We ran rev-vdW-DF2 on TaMoSSe3 [P3m1] and found that its D(E) averaged from about 0.4 eV below to about 0.4 eV above EF is 0.360 states/eV per atom.
We ran DFT-PBEsol on a neutral Si vacancy (site 2 of 4) in CoNiSi4 [P-1] (36-atom cell) and found that its D(E) averaged from about 0.4 eV below to about 0.4 eV above EF is 0.268 states/eV per atom.
We ran WC on orthorhombic O4TaTi [Cmmm, #65] (biaxially strained by -1% in the (100) plane (tetragonal {110})) (remark: doubtful) and found that its D(E) averaged from about 0.4 eV below to about 0.4 eV above EF is 0.456 states/eV per atom, its spin polarization near the Fermi level is 30.42 % and its maximum spin magnetic moment on a single atom is 0.353 Bohr magnetons.
When Ge substituting for Al (site 6 of 6) in TaNb3Al12 [Pmmm] (8.33% Ge) is calculated with DFT (r2SCAN), the D(E) averaged from about 0.4 eV below to about 0.4 eV above EF is 0.217 states/eV per atom.
When orthorhombic AsPPt10Tl2 [Pmmm, #47] is calculated with DFT-PBEsol, the D(E) averaged from about 0.4 eV below to about 0.4 eV above EF is 0.252 states/eV per atom.
When orthorhombic C2Ge2Si3Sn [Pmm2, #25] (at a (001) biaxial strain of +3%, indices referred to the ordered structure's axes) is calculated with DFT-PBEsol, the D(E) averaged from about 0.4 eV below to about 0.4 eV above EF is 0.234 states/eV per atom.
We ran optB86b-vdW on a P_C center in cubic C3N6Na5 [Im-3m, #229] (1-in-6 replacement) (remark: doubtful) and found that its D(E) averaged from about 0.4 eV below to about 0.4 eV above EF is 0.217 states/eV per atom.
We ran DFT-PBEsol on monoclinic B3GaN2P2 [Cm, #8] and found that its D(E) averaged from about 0.4 eV below to about 0.4 eV above EF is 0.093 states/eV per atom.
When a neutral F_i center in trigonal PtSeTe [P3m1, #156] (periodic cell with 27 atoms) is calculated with DFT (r2SCAN), the D(E) averaged from about 0.4 eV below to about 0.4 eV above EF is 0.249 states/eV per atom.
When NbWMo2S8 [Pmm2] is calculated with DFT-PBEsol, the D(E) averaged from about 0.4 eV below to about 0.4 eV above EF is 0.226 states/eV per atom.
We ran PBE+rVV10L on a neutral Ta vacancy (site 4 of 4) in Ta4C3 [R3m] (28-atom cell) and found that its D(E) averaged from about 0.4 eV below to about 0.4 eV above EF is 0.383 states/eV per atom.
When Hf2Zr2N3 [R3m] (under -0.8% of biaxial strain in the (0001) plane (on the ordered crystal's own axes)) is calculated with DFT-PBEsol (remark: doubtful), the D(E) averaged from about 0.4 eV below to about 0.4 eV above EF is 0.437 states/eV per atom.
When a neutral Si vacancy (6-fold site) in NbReSi [P31m] (27-atom cell) is calculated with DFT-PBEsol, the D(E) averaged from about 0.4 eV below to about 0.4 eV above EF is 0.398 states/eV per atom.
We ran rev-vdW-DF2 on an As_Si center (site 7 of 8) in monoclinic HfSi4Ti3 [Pm, #6] (12.5% As substitution) and found that its D(E) averaged from about 0.4 eV below to about 0.4 eV above EF is 0.406 states/eV per atom.
We ran DFT-PBEsol on rhombohedral HfN2Zr [R-3m, #166] and found that its D(E) averaged from about 0.4 eV below to about 0.4 eV above EF is 0.318 states/eV per atom.
When a Ge_Si center (site 4 of 4) in orthorhombic Si4TaTi [Amm2, #38] (8.33% Ge substitution) is calculated with DFT (r2SCAN), the D(E) averaged from about 0.4 eV below to about 0.4 eV above EF is 0.400 states/eV per atom.
We ran rev-vdW-DF2 on orthorhombic PdSSe [Pca21, #29] (remark: doubtful) and found that its D(E) averaged from about 0.4 eV below to about 0.4 eV above EF is 0.196 states/eV per atom.
When vanadium incorporated on the Ti sublattice in rhombohedral N2TiZr [R-3m, #166] (14.3% V substitution) is calculated with DFT-PBEsol, the D(E) averaged from about 0.4 eV below to about 0.4 eV above EF is 0.414 states/eV per atom.
When an I_Se center in hexagonal MoS2Se2Ta [P-6m2, #187] (1-in-8 replacement) is calculated with DFT (LDA), the D(E) averaged from about 0.4 eV below to about 0.4 eV above EF is 0.303 states/eV per atom.
When a neutral Ge-on-Pd antisite in IrPdGe [P4/nmm] (24-atom cell) is calculated with DFT (LDA), the D(E) averaged from about 0.4 eV below to about 0.4 eV above EF is 0.513 states/eV per atom.
We ran DFT-PBE on Pb substituting for As (next to 3 Fe and 1 Zn) in Na4Fe3ZnAs4 [Pmm2] (12.5% Pb) and found that its D(E) averaged from about 0.4 eV below to about 0.4 eV above EF is 0.597 states/eV per atom, its spin polarization near the Fermi level is -31.72 %, its net μ_spin per cell is 16.28 Bohr magnetons and its maximum spin magnetic moment on a single atom is 2.673 Bohr magnetons.
We ran DFT-PBEsol on an I_S center in a sheet of S2Ta (1-in-24 replacement) and found that its D(E) averaged from about 0.4 eV below to about 0.4 eV above EF is 0.524 states/eV per atom.
When an Al_Mo center (site 2 of 2) in trigonal Mo2NbSe8W [P3m1, #156] (16.7% Al substitution) is calculated with PBE+D3(BJ), the D(E) averaged from about 0.4 eV below to about 0.4 eV above EF is 0.407 states/eV per atom.
We ran PW91 on tetragonal Ag9AuIn2 [P4/mmm, #123] (remark: doubtful) and found that its D(E) averaged from about 0.4 eV below to about 0.4 eV above EF is 0.269 states/eV per atom.